DFT results

We ran HSE on the V<sub>Ge</sub> defect in hexagonal GeO<sub>2</sub> (remark: v_Ge can rearrange into a lower defect) and found that its metastable acceptor level (0/-) above E<sub>v</sub> is 3.72 eV, its metastable acceptor level (0/-) below E<sub>c</sub> is 1.75 eV, its metastable double acceptor level (-/2-) above E<sub>v</sub> is 3.33 eV, its metastable double acceptor level (-/2-) below E<sub>c</sub> is 2.13 eV, its metastable triple acceptor level (2-/3-) above E<sub>v</sub> is 4.99 eV and its metastable triple acceptor level (2-/3-) below E<sub>c</sub> is 0.48 eV.